Task: estimate the SCAN+rVV10 result for the Cd_In defect in InCuSiTe₄ (I-4) (substitution level 1/5) (remark: doubtful: it includes the strain energy of another functional's geometry).
Answer: substitution energy 0.44 eV

Task: estimate the PBEsol result for AlVO₄ (aluminum vanadate) (C2/m).
Answer: G_Hill 83.90 GPa, VRH-averaged elastic modulus E 216.9 GPa, isotropic Poisson ratio (VRH) 0.292, longitudinal acoustic velocity (polycrystalline average) 8.794 km s⁻¹ and shear sound speed (polycrystalline) 4.764 km s⁻¹

Task: estimate the mBEEF result for NiMg₄B₁₅ (P1) (dopants on mutually distant sites).
Answer: calculated energy gap between occupied and unoccupied states 0.000 eV

Q: What does r2SCAN give for AlZnCa(1 0 0) surface (Imm2) (6.8 Å thick film)?
A: The density of states within about 0.2 eV of the Fermi energy is 0.637 states/eV per atom.